Formula	System	Method	Atomic-sphere magnetic moment of the SiF3 group at t = 17.8 fs [μB]	Atomic-sphere magnetic moment of the SiF3 group at t = 37.3 fs [μB]	Atomic-sphere magnetic moment of the SiF3 group at t = 59.8 fs [μB]	Atomic-sphere magnetic moment of the SiF3 group at t = 91.3 fs [μB]	Atomic-sphere magnetic moment of the SiF3 group at t = 140.8 fs [μB]
H-terminated Si(100)-(2×1) (one H per dimer atom) after addition of 2.5 HF per nm²	recoil ejection of SiF3 from the surface, one run with SiF3 recoiling as a unit at an initial 4.07 eV along the outward normal, bound to the surface by 1 Si–Si bond, its Si starting 0.93 Å below the uppermost atom, 1.18 nm² supercell at 0 K	r²SCAN molecular dynamics	0.00	0.00	0.00	0.00	0.43